DFT results

According to DFT-r2SCAN, Ga2In2B4As5P3 (space group P1) (remark: doubtful: it includes the strain energy of another functional's geometry) has an enthalpy of mixing ΔH_mix from the Cm end members InGaB2As4 and InGaB2P4 of -1.741 meV per atom.